BrRhTe (P2₁/m) was studied in EV93, where its mean electron effective mass equals 0.37 m_e.
Fe₈V₄Y (I4/mmm) was studied in r²SCAN (remark: doubtful), where its density of states within about 0.4 eV of the Fermi level equals 0.730 states/eV per atom, its spin polarisation near the Fermi level equals -3.85 % and its largest spin moment on one atom equals 2.579 μB.
Within r²SCAN, OSc₆Y₂ (Fm-3m) is found to have a density of states within about 0.4 eV of the Fermi level of 1.451 states/eV per atom.
As₂PTe₃Y₆ (P-1) was studied in r2SCAN+D3(BJ), where its density of states within about 0.4 eV of the Fermi level equals 0.335 states/eV per atom.
A (010)-oriented surface of B₂Cr₂Ni (Immm) (film 10.8 angstroms in thickness) was studied in GGA-PBEsol, where its work function equals 5.42 eV.
Within rVV10, a two-dimensional structure of Hf₃Se₁₀Ti₂ (C2/m) (layer count 2) is found to have a density of states within about 0.2 eV of the Fermi level of 0.157 states/eV per atom.
Within WC, the (010) surface of Mg2MnGaN4 (Pmn21) (11.4 Å film) (remark: doubtful: it includes the strain energy of another functional's geometry) is found to have a surface energy of 1.39 J/m2.
Within BEEF-vdW, Sn substituting for Tl in KTlTe2 (I4/mcm) (1 in 8) (remark: doubtful) is found to have a substitution energy of -0.51 eV.
Within vdW-DF3-opt2, a neutral vacancy on the Ag sublattice (4-fold site) in Ag₅Se₄Sr (Immm) (supercell size: 30 atoms, reference: pure elements) (remark: doubtful: it includes the strain energy of another functional's geometry) is found to have a formation energy of 0.57 eV.
zinc diselenide (ZnSe₂) (Fm-3m) was studied in revTPSS, where its density of states within about 0.4 eV of the Fermi level equals 0.596 states/eV per atom.
The (100) surface of BaSrMgAs2 (Cmc21) (9.0 Å film) was studied in HISS+SOC, where its computed smallest direct gap equals 1.248 eV.
Within GAM, Co₄FeNi₃ (R3m) is found to have a density of states within about 0.2 eV of the Fermi level of 1.061 states/eV per atom, a spin polarisation near the Fermi level of -74.87 % and a largest spin moment on one atom of 2.719 μB.